Computed values

Crystal & Space group & Functional & avg. 1NN shell distance (Ag site) [Å] \\
\hline
monoclinic C$_{14}$H$_{18}$Ag$_2$Cl$_4$N$_2$ & C2/m & HSE06+D3 & 2.243 \\
monoclinic Ag3 Au4 Zr2 & C2/m & DFT (r2SCAN) & 3.062 \\
monoclinic Ag2 Na2 P1 Rb2 Sb1 & Pm & DFT (PBEsol) & 2.420 \\
Ag8Al2P & C2/m & DFT (r2SCAN) & 2.878 \\
monoclinic Ag5 In4 Ni1 & C2/m & DFT (r2SCAN) & 2.876 \\
monoclinic Ag3 Al2 Co1 Cu6 & Cm & DFT (r2SCAN) & 2.797 \\